First-principles data

Within PBE0@PBE, a (010) slab of Ta<sub>2</sub>O<sub>5</sub> in Cmmm, orthorhombic (19.4 Å film) is found to have a theoretical E<sub>gap</sub> of 3.48 eV. When bulk Ta2O5 (phase not stated) is measured, the band gap is 3.9 eV.
A (100) slab of IrPdGe in P4/nmm, tetragonal (5.7 Å film) was studied in RPBE, where its theoretical E<sub>gap</sub> equals 0.00 eV.